Calculations on H* on O-precovered, Al/Ni-terminated NiAl(110) (6.4 O/nm²) (supercell area of 0.94 nm²) with RPBE//rev-vdW-DF2 (remark: the same calculation in rev-vdW-DF2 missed its lab check on clean surfaces; the search may have missed a lower arrangement of the layer) yield a formation energy E_f with respect to gaseous H₂ of -0.19 eV and an adsorption energy difference from the bare surface (positive if weaker) of -0.01 eV.
With r²SCAN+rVV10//rev-vdW-DF2, we obtain for OH/Ir(211) with 1.6 acac nm⁻² preadsorbed (1.82 nm² cell, acac: acetylacetonate) (remark: the same calculation in rev-vdW-DF2 missed its lab check on clean surfaces; the layer has a lower arrangement that the search missed; the search may have missed a lower arrangement of the layer) a formation energy relative to H₂O(g) and H₂(g) of -0.73 eV.
Calculations on CHOH adsorbed on tetragonal MoSi₂(110) with mixed Mo/Si termination with r²SCAN+rVV10//rev-vdW-DF2 (remark: the same calculation in rev-vdW-DF2 missed its lab check) yield a formation energy relative to CH₄(g), H₂O(g) and H₂(g) of 1.53 eV.
Calculations on interstitial C near the interface of nitrided SiO2 on the polar faces of 4H-SiC (0.6 Å into the amorphous SiO2 from interface 2, the C face, (000-1), of 4H-SiC against nitrided SiO2, bonded to 2 C at charge +2, bonded to 1 C + 3 Si at charge -2, Fermi level at the VBM of 4H-SiC, against graphite) with HSE06 (remark: one site in one model; includes a wider rearrangement of the stack; its rebonding leaves an atom further out short of a bond; the defect moves or rebonds away from this site; not converged with the cell's size; not checked against measurements) yield a formation energy (q = 0) of 0.99 eV.